First-principles data

Compound  Symmetry  System  Functional  Remark  Result
Cs5NaH4F2  Cmmm  -  DFT (LDA)  -  harmonic mean of the directional hole effective masses 0.654 mₑ
Ga5SbAs4  I-4  -  MACE-MPA-0 (machine-learned potential)  -  G_Hill 29.15 GPa; aggregate Young's modulus Y (VRH) 74.57 GPa; C11 87.84 GPa; C12 36.04 GPa; C13 45.35 GPa; C33 77.15 GPa
Pt5Ag3  R-3m, #166  -  PET-MAD-S 1.6 (machine-learned potential)  -  lowest zone-center optical phonon frequency (negative if imaginary) 74.47 cm-1
Ta5Fe  P4/mmm, #123  -  EAM (force field)  -  bulk elastic modulus 173 GPa
ZnSnBi2  I-42d  -  vdW-DF-cx  doubtful: it includes the strain energy of another functional's geometry  formation energy per atom 0.12 eV per atom
Ruddlesden–Popper NaLaTiO4  -  -  MACE-MPA-0 (machine-learned potential)  -  atomic volume 13.5 Å³/atom
In4SiGeS2Te4  Amm2, #38  at p = 1 GPa  DFT-r2SCAN  doubtful: this method may have relaxed the cell to another structure than the given one  DOS within ~0.4 eV of EF 0.386 states/eV per atom
InAl2As3  Pmn2_1, #31  -  DFT-r2SCAN  -  atomic volume 24.6 Å³/atom
InAl4P5  R3m, #160  -  MS0  -  harmonic mean of the directional hole effective masses 0.398 mₑ
WRu3  Pmm2, #25  -  DFT (LDA)  -  DOS within ~0.2 eV of EF 0.865 states/eV per atom; average vF 4.490 10⁵ m/s
PdAg5  Cmmm  +0.8% biaxial strain in the (100) plane  DFT-PBEsol  without LO-TO splitting  highest-frequency Γ mode without LO–TO splitting 184 cm-1
WMoPt2  Pmm2, #25  -  MACE-MPA-0 (machine-learned potential)  -  formation energy per atom -0.29 eV per atom
MgBeGe2P4  I-4, #82  (110) biaxial strain, ε = -1%  DFT-HSE06  -  calculated direct gap Eg,dir 1.860 eV; E_strained − E_unstrained 2.125 meV per atom; avg. in-plane stress (+ = tension) -1.744 GPa
W3Te4  P63/m  -1.5% uniaxial strain along [1-100]  PET-OMat-S (machine-learned potential)  without LO-TO splitting  highest-frequency Γ mode without LO–TO splitting 201 cm-1
Ga3AlPAs3  R3m  +2.4% biaxial strain in the (11-20) plane  DFT-r2SCAN  -  E_strained − E_unstrained 13.05 meV per atom; avg. in-plane stress (+ = tension) 3.812 GPa
MnGa2In6  P-62m  -  DFT-PBEsol  doubtful: it relaxed to a cell whose proportions differ from the given one's by over 8%  lowest zone-center optical phonon frequency (negative if imaginary) 40.42 cm-1